According to GGA-PBE, the Al_i^{0} defect in AlIn4As2Sb3 [Cm] (30-atom cell) has a computed E_gap (HOMO-LUMO) of 0.000 eV. According to GGA-PBE, the V_Re^{0} defect in ReSTe [I-4m2] (24-atom cell) has a computed E_gap (HOMO-LUMO) of 0.000 eV.